Calculated properties

Formula  Space group  Functional  K0 [GPa]
monoclinic Cu2TaNbO6  C2/m  r2SCAN+U  57